First-principles data

pre-reaction complex of the gas-phase reaction MoF6 + Si(NH2)(OSiH3)3 → Mo(NH2)F5 + SiF(OSiH3)3, singlet; second reactant: a molecular model of an amino group on oxide; surface modeled: silicon oxynitride / PW6B95-D3(BJ)//ωB97X-D3(BJ) (remark: not checked against measurements) / enthalpy at 298 K with respect to the infinitely separated reactants: -54.3 kJ/mol
the product complex of the gas-phase ligand exchange InCl3 + AlH(CH3)2 → InHCl2 + Al(CH3)2Cl, singlet / PW6B95-D3(BJ)//ωB97X-D3(BJ) (remark: not checked against measurements) / enthalpy at 298 K with respect to the infinitely separated reactants: -209.0 kJ/mol
the product complex of the gas-phase silylation ZrCl4 + SiH2Cl2 → Zr(SiHCl2)Cl3 + HCl, singlet / r2SCAN-D4//ωB97X-D3(BJ) (remark: not checked against measurements) / enthalpy at 298 K with respect to the infinitely separated reactants: 162.0 kJ/mol
reactant-side complex in the gas-phase protolytic ligand exchange MoCl5 + (CH3)2NNH2 → Mo(CH3N(CH3)NH)Cl4 + HCl, multiplicity = 2 / r2SCAN-D4//ωB97X-D3(BJ) (remark: not checked against measurements) / enthalpy at 298 K with respect to the infinitely separated reactants: -105.6 kJ/mol
reactant complex of the gas-phase reaction Ru(C2H5)Cp(CO) + Si(OH)(CH3)(OSiH3)2 → RuH(OSi(CH3)(OSiH3)2)(C2H5)Cp(CO), singlet; second reactant: a molecular model of a silanol beside a methyl; surface modeled: a low-k organosilicate / r2SCAN-D4//ωB97X-D3(BJ) (remark: not checked against measurements) / enthalpy at 298 K with respect to the infinitely separated reactants: -44.8 kJ/mol
product complex (PC) for Rh(CH2CHCH2)3 + CH3OH → Rh(CH2CHCH2)2(CH3O) + CH3CHCH2 (protolysis, gas phase), in the singlet electronic state / PBE0-D3(BJ)//ωB97X-D3(BJ) (remark: not checked against measurements) / enthalpy at 298 K with respect to the infinitely separated reactants: 18.2 kJ/mol
pre-reaction complex of the gas-phase reaction CH3CH2OH + Si(OH)(OSiH3)3 → H2O + Si(OSiH3)3(OCH2CH3), singlet; second reactant: a molecular model of a lone silanol; surface modeled: silica / PW6B95-D3(BJ)//ωB97X-D3(BJ) (remark: not checked against measurements) / enthalpy at 298 K with respect to the infinitely separated reactants: -35.3 kJ/mol
the product complex of the gas-phase abstraction MoF5 + SiH3 → MoF4 + SiH3F, triplet / PBE0-D3(BJ)//ωB97X-D3(BJ) (remark: not checked against measurements) / enthalpy at 298 K with respect to the infinitely separated reactants: -265.5 kJ/mol
the reactant complex of the gas-phase insertion SiCl(CH3)3 + SiH2 → CH3Si(CH3)2SiH2Cl, singlet / PBE0-D3(BJ)//ωB97X-D3(BJ) (remark: not checked against measurements) / enthalpy at 298 K with respect to the infinitely separated reactants: -55.7 kJ/mol
product complex of the gas-phase protolysis MoH2Cp2 + N2H4 → MoH(NH2NH)Cp2 + H2, in the singlet electronic state / ωB97M-V//ωB97X-D3(BJ) (remark: not checked against measurements) / enthalpy at 298 K with respect to the infinitely separated reactants: 158.5 kJ/mol
reactant complex of the gas-phase oxidative addition RhCp(CO) + HCl → RhHCpCl(CO), in the singlet electronic state / PW6B95-D3(BJ)//ωB97X-D3(BJ) (remark: not checked against measurements) / enthalpy at 298 K with respect to the infinitely separated reactants: -60.9 kJ/mol
the product complex of the gas-phase reaction Si(OCH3)3(CH2CH2CH3) + HOSiH2OSiH2OH → Si(OCH3)2(CH2CH2CH3)(OSiH2OSiH2OH) + CH3OH, singlet; second reactant: a molecular model of a pair of neighbouring silanols; surface modeled: silica / PBE0-D3(BJ)//ωB97X-D3(BJ) (remark: not checked against measurements) / enthalpy at 298 K with respect to the infinitely separated reactants: -82.1 kJ/mol
reactant complex of the gas-phase oxidative addition Ru(CH3)Cp(CO) + SiH2Cl2 → RuH(SiHCl2)(CH3)Cp(CO), in the singlet electronic state / PW6B95-D3(BJ)//ωB97X-D3(BJ) (remark: not checked against measurements) / enthalpy at 298 K with respect to the infinitely separated reactants: -61.4 kJ/mol
gas-phase HfF4 + Si2H6 silylation product complex before separation into Hf(SiH3)F3 and SiH3F, in the singlet electronic state / PBE0-D3(BJ)//ωB97X-D3(BJ) (remark: not checked against measurements) / enthalpy at 298 K with respect to the infinitely separated reactants: 63.8 kJ/mol
the reactant complex of the gas-phase ligand exchange MoCl4 + SiH2I2 → MoCl3I + SiH2ClI, triplet / PBE0-D3(BJ)//ωB97X-D3(BJ) (remark: not checked against measurements) / enthalpy at 298 K with respect to the infinitely separated reactants: -21.9 kJ/mol
intermediate species in the vapor-phase ligand exchange of Ga(CH3)3 with AlCl3 producing Ga(CH3)2Cl and Al(CH3)Cl2, singlet state, old and new bonds both present / r2SCAN-D4//ωB97X-D3(BJ) (remark: not checked against measurements) / enthalpy at 298 K with respect to the infinitely separated reactants: -105.1 kJ/mol
reactant-side complex along the gas-phase abstraction path from RhCl(PF3)2 + SiH3 to Rh(PF3)2 + SiH3Cl, multiplicity = 2 / PBE0-D3(BJ)//ωB97X-D3(BJ) (remark: not checked against measurements) / enthalpy at 298 K with respect to the infinitely separated reactants: -180.7 kJ/mol
the reactant complex of the gas-phase abstraction GaF3 + SiH3 → GaF2 + SiH3F, doublet / PW6B95-D3(BJ)//ωB97X-D3(BJ) (remark: not checked against measurements) / enthalpy at 298 K with respect to the infinitely separated reactants: -50.7 kJ/mol
reactant-side complex (gas-phase protolysis, Al(C2H5)3 + HCOOH → Al(C2H5)2(HCOO) + C2H6), in the singlet electronic state / PW6B95-D3(BJ)//ωB97X-D3(BJ) (remark: not checked against measurements) / enthalpy at 298 K with respect to the infinitely separated reactants: -80.1 kJ/mol
reactant complex of the gas-phase reaction MoOF4 + cyclo[NHSiH2NHSiH2] → Mo(cyclo[NSiH2NHSiH2])(OH)F4, singlet; second reactant: a molecular model of a silazane ring of two Si; surface modeled: silicon nitride / PBE0-D3(BJ)//ωB97X-D3(BJ) (remark: not checked against measurements; a structure keeps a stray imaginary mode) / enthalpy at 298 K with respect to the infinitely separated reactants: -38.5 kJ/mol
reactant complex of the gas-phase oxidative addition Ru(acac)2(CO) + NH3 → RuH(acac)2(NH2)(CO), singlet; acac: acetylacetonate / PBE0-D3(BJ)//ωB97X-D3(BJ) (remark: not checked against measurements) / enthalpy at 298 K with respect to the infinitely separated reactants: -116.5 kJ/mol
reactant-side complex (gas-phase protolysis, Ga(C2H5)3 + CH3OH → Ga(C2H5)2(CH3O) + C2H6), in the singlet electronic state / PBE0-D3(BJ)//ωB97X-D3(BJ) (remark: not checked against measurements) / enthalpy at 298 K with respect to the infinitely separated reactants: -48.0 kJ/mol
MoF5···CH3F product complex formed by gas-phase abstraction from MoF6 by CH3, multiplicity = 2 / PBE0-D3(BJ)//ωB97X-D3(BJ) (remark: not checked against measurements) / enthalpy at 298 K with respect to the infinitely separated reactants: -142.6 kJ/mol
product complex of the gas-phase ligand exchange Ru(Me-amd)2(CO)2 + BH3 → RuH(Me-amd)(CO)2 + BH2N(C(CH3)(NCH3))(CH3), singlet; Me-amd: N,N'-dimethylacetamidinate / ωB97M-V//ωB97X-D3(BJ) (remark: not checked against measurements) / enthalpy at 298 K with respect to the infinitely separated reactants: -307.9 kJ/mol
reactant complex of the gas-phase oxygen transfer Ir(C2H4)Cp + N2O → IrO(C2H4)Cp + N2, in the singlet electronic state / ωB97M-V//ωB97X-D3(BJ) (remark: not checked against measurements) / enthalpy at 298 K with respect to the infinitely separated reactants: -78.1 kJ/mol
intermediate complex in the gas-phase oxidative addition reaction of Mo(CO)5 with SiH4 yielding MoH(SiH3)(CO)5, singlet state, old and new bonds both present / r2SCAN-D4//ωB97X-D3(BJ) (remark: not checked against measurements) / enthalpy at 298 K with respect to the infinitely separated reactants: -73.7 kJ/mol
RuF4···SiCl3F product complex formed by gas-phase abstraction from RuF5 by SiCl3, quintet / r2SCAN-D4//ωB97X-D3(BJ) (remark: not checked against measurements) / enthalpy at 298 K with respect to the infinitely separated reactants: -373.8 kJ/mol
reactant complex (RC) for the ligand-exchange reaction NbF5 + SiH(CH3)3 → NbHF4 + SiF(CH3)3 in the gas phase, in the singlet electronic state / ωB97M-V//ωB97X-D3(BJ) (remark: not checked against measurements) / enthalpy at 298 K with respect to the infinitely separated reactants: -36.6 kJ/mol
the product complex of the gas-phase reaction CH3CH2SH + Si(O)(OSiH3)3 → CH3CHSH + Si(OH)(OSiH3)3, doublet; second reactant: a molecular model of a non-bridging oxygen, which is an Si-O radical; surface modeled: silica / ωB97M-V//ωB97X-D3(BJ) (remark: not checked against measurements) / enthalpy at 298 K with respect to the infinitely separated reactants: -142.6 kJ/mol
reactant complex of the gas-phase reaction CoCp(CO) + C6H5OH → CoH(OC6H5)Cp(CO), triplet; second reactant: a molecular model of a phenolic hydroxyl; surface modeled: an oxidised carbon mask, or a resist / r2SCAN-D4//ωB97X-D3(BJ) (remark: not checked against measurements) / enthalpy at 298 K with respect to the infinitely separated reactants: -26.4 kJ/mol
intermediate of the gas-phase ligand exchange Mo(CH2CHCH2)Cp(CO)2 + AlCl3 → MoCpCl(CO)2 + Al(CH2CHCH2)Cl2, singlet state, old and new bonds both present / PBE0-D3(BJ)//ωB97X-D3(BJ) (remark: not checked against measurements) / enthalpy at 298 K with respect to the infinitely separated reactants: -38.6 kJ/mol
prereaction adduct in the vapor-phase silylation MoCl4 + SiH4 → Mo(SiH3)Cl3 + HCl, spin multiplicity 3 / PW6B95-D3(BJ)//ωB97X-D3(BJ) (remark: not checked against measurements) / enthalpy at 298 K with respect to the infinitely separated reactants: -9.6 kJ/mol